## MnP-type CrP [Pnma]
DFT (PBE) results
density of electronic states g(E) within roughly 0.2 eV on either side of the Fermi level: 0.875 states/eV per atom

## ZrSnSe4 [P2/m]
r2SCAN meta-GGA results
density of electronic states g(E) within roughly 0.2 eV on either side of the Fermi level: 0.165 states/eV per atom

## rock-salt ZrN, (110) face, 4.8 Å thick layer
DFT (PBE) results
density of electronic states g(E) within roughly 0.2 eV on either side of the Fermi level: 0.597 states/eV per atom

## TiRuNiGa [P4mm], (110) face, 4.3 Å thick layer
DFT (PBE) results
density of electronic states g(E) within roughly 0.2 eV on either side of the Fermi level: 0.755 states/eV per atom

## TaSnS3Se [Pm], isolated sheet, layer count 1
r2SCAN+D3(BJ) results
density of electronic states g(E) within roughly 0.2 eV on either side of the Fermi level: 0.387 states/eV per atom

## HfZr2N3 [Pmmn], (010) surface, 6.9 Å film
r2SCAN meta-GGA results
remark: doubtful
density of electronic states g(E) within roughly 0.2 eV on either side of the Fermi level: 0.306 states/eV per atom

## MnFeAl2 [P4/mmm]
DFT (PBEsol) results
density of electronic states g(E) within roughly 0.2 eV on either side of the Fermi level: 0.797 states/eV per atom
⟨vF⟩: 2.659 10⁵ m/s
spin polarisation of the electronic states near the Fermi level: -61.22 %
largest single-site spin moment (m_max): 2.115 μ_B

## W [Im-3m], (111) surface, 4.6 Å film
RPBE results
remark: doubtful
density of electronic states g(E) within roughly 0.2 eV on either side of the Fermi level: 0.601 states/eV per atom

## WGeSi [I4mm]
DFT-LDA results
density of electronic states g(E) within roughly 0.2 eV on either side of the Fermi level: 0.162 states/eV per atom
⟨vF⟩: 4.911 10⁵ m/s

## Cu3Se2 [P-421m], (100) face, 9.4 Å thick layer
DFT (PBEsol) results
density of electronic states g(E) within roughly 0.2 eV on either side of the Fermi level: 0.669 states/eV per atom

## CaMgSi [P-6m2], (11-20) face, 6.9 Å thick layer
vdW-DF-C09 results
density of electronic states g(E) within roughly 0.2 eV on either side of the Fermi level: 0.681 states/eV per atom

## HgTe [I-4m2]
DFT (PBE) results
density of electronic states g(E) within roughly 0.2 eV on either side of the Fermi level: 0.386 states/eV per atom
⟨vF⟩: 11.17 10⁵ m/s